DFT results

[the study of a defect (r2SCAN+rVV10, against HSE06's band edges)] Hg2CdTe2S in Cmc21, interstitial Na: defect formation energy at mid-gap under the most favorable growth conditions = -0.08 eV, midgap interstitial formation energy E_form relative to the elemental phase = -1.68 eV
[the study of a defect (r2SCAN+rVV10, against HSE06's band edges)] Ag2HgSiSe3S in Cm, #8, Ag_i defect: defect formation energy at mid-gap under the most favorable growth conditions = 0.57 eV, midgap interstitial formation energy E_form relative to the elemental phase = 0.57 eV
[the study of a defect (r2SCAN+rVV10, against HSE06's band edges)] Bi2Ge2S5 in P-3m1, #164, S_Ge defect: defect formation energy at mid-gap under the most favorable growth conditions = 0.70 eV
[the study of a defect (r2SCAN, against HSE06's band edges)] Zr3Pt3Sb4 in I-43d, #220, Bi_Pt defect: defect formation energy at mid-gap under the most favorable growth conditions = 4.16 eV
[the study of a defect (r2SCAN+rVV10, against HSE06's band edges)] BiSb7Te12 in C2/m, #12, Zn_Bi defect: defect formation energy at mid-gap under the most favorable growth conditions = 0.14 eV
[the study of a defect (r2SCAN, against HSE06's band edges, with one trapped carrier's self-interaction removed)] pseudowollastonite-type strontium metagermanate in C2/c, #15, Cl_i defect: defect formation energy at mid-gap under the most favorable growth conditions = 1.18 eV, midgap interstitial formation energy E_form relative to the elemental phase = -0.15 eV
[the study of a defect (r2SCAN, against HSE06's band edges)] calciotantite (CaTa4O11), N_O defect: defect formation energy at mid-gap under the most favorable growth conditions = 1.88 eV
[the study of a defect (r2SCAN, against HSE06's band edges)] ZnHfN2 in P3m1, #156, N_i defect: defect formation energy at mid-gap under the most favorable growth conditions = 3.44 eV, midgap interstitial formation energy E_form relative to the elemental phase = 2.95 eV
[the study of a defect (r2SCAN, against HSE06's band edges)] bixbyite diindium trioxide, Co_In defect: defect formation energy at mid-gap under the most favorable growth conditions = 0.79 eV
[the study of a defect (r2SCAN+rVV10, against HSE06's band edges)] ordered Mg0.5Cd0.5Te0.25Se0.75 in C2, #5, Tl_Cd defect: defect formation energy at mid-gap under the most favorable growth conditions = 0.64 eV, defect formation energy at mid-gap on the lowest-energy site under the most favorable growth conditions = 0.64 eV
[the study of a defect (r2SCAN, against HSE06's band edges)] AlSiCN in P3m1, #156, Ne_i defect: defect formation energy at mid-gap under the most favorable growth conditions = 5.07 eV, midgap interstitial formation energy E_form relative to the elemental phase = 5.07 eV
[the study of a defect (r2SCAN, against HSE06's band edges)] PbZrS3 in Pnma, Ga on Zr's site: defect formation energy at mid-gap under the most favorable growth conditions = 0.98 eV